{"formula": "ordered Cd0.8Hg0.2Te", "sg": "Imm2, orthorhombic", "xc": "LDA", "E_f [eV atom⁻¹]": -0.2}
{"formula": "MoReS3Te", "sg": "P3m1", "case": "at 2 GPa", "xc": "PBE+D3(BJ)", "density of states N(E) averaged over approximately EF ± 0.2 eV [states/eV per atom]": 0.471, "degree of spin polarisation around EF [%]": 9.92, "max. atomic spin moment ms [Bohr magnetons]": 0.376}